Compound, Space group, System, Theory, Remark, Result
Ir(111) with no preadsorbed species, -, "band of the up-and-down vibration of H bonded to three Ir (one mode per cell) at the reacting site after the step Me* → CH2* + H* (earlier: Me is adsorbed alone), in-plane cell area of 1.0 nm²", r²SCAN+rVV10, "such values missed their lab check in r2SCAN+rVV10; other bonds also changed, which the equation doesn't show; the product may have lower forms", "harmonic wavenumber 1214 cm⁻¹; harmonic freq. (deuterated, H → D) 860 cm⁻¹"
4H-SiC, P63mc, "Mg on Si's site next to P on C's site, 4H polytype, charge -1, C3v symmetry, local vibrational mode: the 2nd highest of 5, mostly of atoms other than the defect's Mg", PBEsol at r²SCAN's lattice, may lie within the host's longitudinal optical band, harmonic wavenumber 950 cm⁻¹
hydroxylated m-HfO2(-111) (2.3 terminal OH and 2.3 μ-OH per nm²), -, "band of the bend of CH bonded to two C and Hf (mixed with the bend of OH bonded to two Hf; the 6th highest in wavenumber of 6 such; 7 modes per cell) at the reacting site after the step O-H* + HfCp2Cl2 → O-Hf(C5H5)2Cl* + HCl, in-plane cell area of 1.3 nm²", r²SCAN+rVV10, such values missed their lab check in r2SCAN+rVV10; the product may have lower forms, "intensity-weighted centroid of the harmonic frequencies 822 cm⁻¹; harmonic freq. (deuterated, H → D) 628 cm⁻¹"
Ru(0001) with no preadsorbed species, -, "band of the umbrella of CH3 bonded to Pt (the higher in wavenumber of 2 such; one mode per cell) at the reacting site after the step Pt(MeCp)Me3 → C9H15Pt* + H* (Pt(MeCp)Me3 dissociates at a C-H bond of the ring's methyl), in-plane cell area of 1.0 nm²", PBEsol, such values missed their lab check in r2SCAN+rVV10; the product may have lower forms, harmonic wavenumber 1226 cm⁻¹
clean InP(110), -, "band of the Mo-Cl stretch of Cl bonded to Mo (one mode per cell) at the reacting site after the step MoO2Cl2 → MoO2Cl* + Cl*, in-plane cell area of 1.5 nm²", rev-vdW-DF2, the product may have lower forms, harmonic wavenumber 436 cm⁻¹
alpha-cristobalite SiO2 (101) surface carrying 4.9 × 10¹⁴ single silanols/cm², -, "band of the torsion of OH bonded to Zr (one mode per cell) at the reacting site before the step Zr-O-H* + HfCl4 → Zr-O-HfCl3* + HCl (earlier: ZrCl4 binds at O-H and loses Cl as HCl, then H2O replaces the grafted group's Cl with OH, releasing HCl (three times)), in-plane cell area of 1.6 nm²", rev-vdW-DF2, "such values missed their lab check in r2SCAN+rVV10; less sure, as it couples to atoms that were held", harmonic wavenumber 410 cm⁻¹
hydroxylated α-Al2O3(0001) (15.3 bridging OH/nm²), -, "band of the umbrella of CH3 bonded to C (2 modes per cell) at the reacting site after the step Ru(dmbd)(CO)3 → Ru(dmbd)(CO)2* + CO (dmbd = 2,3-dimethylbutadiene), in-plane cell area of 1.4 nm²", r²SCAN+rVV10, such values missed their lab check in r2SCAN+rVV10; the product may have lower forms, intensity-weighted centroid of the harmonic frequencies 1400 cm⁻¹
amorphous InGaZnO4 with 6.9 OH per nm², -, "band of the O-H stretch of hydrogen-bonded OH bonded to Ga and In (the lower in wavenumber of 2 such; one mode per cell) at the reacting site after the step O-H* + MoO2Cl2 → O-MoO2Cl* + HCl, 1.2 nm² cell", rev-vdW-DF2, "such values missed their lab check in r2SCAN+rVV10; one small patch, and a learned potential made the glass; the product may have lower forms", harmonic wavenumber 3119 cm⁻¹
GaN, -, "Ca–P defect pair (CaGa–PN), charge 0, C3v symmetry, local vibrational mode: the 2nd highest of 2, mainly a stretch of Ca-P, in a phonon gap", r²SCAN, "its lab check passed, but had no case like this", harmonic wavenumber 378 cm⁻¹; harmonic wavenumber (⁴⁴Ca in place of ⁴⁰Ca at a Ca 2.59 Å from the defect's P) 375 cm-1
Mo(110) with no preadsorbed species, -, "band of the C-H stretch of CH bonded to two C and three Mo (the lower in wavenumber of 2 such; one mode per cell) at the reacting site after the step Pt(MeCp)Me3 → Pt(MeCp)Me2* + Me*, in-plane cell area of 1.1 nm²", r²SCAN+rVV10, "such values missed their lab check in r2SCAN+rVV10; other bonds also changed, which the equation doesn't show; the product may have lower forms", "harmonic wavenumber 2923 cm⁻¹; Morse-corrected vibrational frequency 2780 cm⁻¹; harmonic freq. (deuterated, H → D) 2151 cm⁻¹"
bare Si(001) slab with the (2×1) reconstruction, -, "band of the symmetric stretch of H bonded to Ge and Si (one mode per cell) at the reacting site after the step Ge2H6(g) → Ge2H5* + H* (at the two atoms of one dimer (bare Ge and bare Ge)), in-plane cell area of 2.4 nm²", PBEsol, the product may have lower forms, harmonic wavenumber 891 cm⁻¹
hexagonal La2O3, P-3m1, "Al on La's site next to interstitial H, charge -1, Cs symmetry, local vibrational mode: the 3rd highest of 7", RPBE at r²SCAN's lattice, -, harmonic frequency calculated in the 70-atom host supercell with one k-point 784 cm⁻¹
"Ge(100)-(2×1), with one H on each dimer atom", -, "band of the umbrella of CH3 bonded to N (one mode per cell) at the reacting site after the step Ge-H* + Hf(NEtMe)4 → Ge-NEtMe* + HfH(NEtMe)3, 1.3 nm² cell", rev-vdW-DF2, the product may have lower forms, harmonic wavenumber 1396 cm⁻¹
β-Si3N4(0001) functionalized with NH2 at 6.0/nm² and NH at 6.0/nm², -, "band of the wag of NH2 bonded to Hf (mixed with the bend of NH bonded to Hf and Si; one mode per cell) at the reacting site after the step N-H* + N-Hf(NH2)3* → (N)2Hf(NH2)2* + NH3 (earlier: HfCl4 binds at N-H and loses Cl as HCl, then NH3 replaces the grafted group's Cl with NH2, releasing HCl (three times)), in-plane cell area of 1.5 nm²", PBEsol, "such values missed their lab check in r2SCAN+rVV10; the product may have lower forms; less sure, as it couples to atoms that were held", harmonic wavenumber 429 cm⁻¹
otherwise H-covered Si0.25Ge0.75(001)-2×1, -, "band of the wag of H bonded to B and Si (mixed with the motion of the slab's own bonds; twist of BH2 bonded to two Si; one mode per cell) at the reacting site after the step B2H6(g) → BH3* + BH3(g) (at the two atoms of one dimer (bare Si and bare Si)), 2.5 nm² cell", r²SCAN+rVV10, the product may have lower forms, "harmonic wavenumber 460 cm⁻¹; harmonic freq. (deuterated, H → D) 397 cm⁻¹"
sinoite (Si2N2O), -, "B–N defect pair (BSi–NO), charge +2, C1 symmetry, local vibrational mode: the highest of 2, shared by the defect's B and N", PBEsol at r²SCAN's lattice, "its lab check passed, but had no case like this; the ground state's spin is unsure", harmonic wavenumber 1455 cm⁻¹
"(110) face of zinc-blende ZnS covered with one H2S per outermost zinc atom, with one in three molecules dissociated into SH and H", -, "gain peak (mostly the antisymmetric S-H stretch of hydrogen-bonded SH2 bonded to Zn) in the infrared difference spectrum (after less before, reacting groups only, field normal to the surface, 20 cm-1 line width) of the step S-H* + MoO2Cl2 → S-MoO2Cl* + HCl, in-plane cell area of 1.2 nm²", r²SCAN+rVV10, the product may have lower forms, harmonic wavenumber 2323 cm⁻¹
monoclinic ZrO2, -, "C–N defect pair (CO–NO), charge +2, at a 3-fold site of O, C1 symmetry, local vibrational mode: the only one, mainly a stretch of N-C", r²SCAN, "its lab check passed, but had no case like this", harmonic wavenumber 1741 cm⁻¹; harmonic LVM frequency (defect nitrogen as ¹⁵N instead of ¹⁴N) 1714 cm⁻¹; vibrational frequency in the harmonic approximation with the defect's C labelled as ¹³C rather than ¹²C 1704 cm⁻¹
2H-WSe2, P63/mmc, "P on Se's site, 2H polytype, at the measured lattice, charge 0, C3v symmetry, local vibrational mode: the 2nd highest of 2, mainly a stretch of W-P, degenerate", PBEsol, -, harmonic wavenumber 340 cm⁻¹
AlN(10-10) fully covered with Al–OH and N–H groups (one adsorbate per top-layer Al or N), -, "band of the Al-O stretch of OH bonded to Al (2 modes per cell) at the reacting site after the step O-H* + HfCl4 → O-HfCl3* + HCl, in-plane cell area of 0.9 nm²", r²SCAN+rVV10, the product may have lower forms, "intensity-weighted centroid of the harmonic frequencies 824 cm⁻¹; harmonic freq. (deuterated, H → D) 807 cm⁻¹"